1. quartz-type GeO2, nitrogen–nitrogen defect pair (N_{O}–N_{O}), q = -1, S = 1/2, approximately C1 symmetry: DD-PBE0 on HSE06 geometries (remark: this charge is never the stable one) spin population summed over all Ge atoms 0.01 electrons, spin population summed over all N atoms 0.96 electrons, spin population summed over all O atoms 0.04 electrons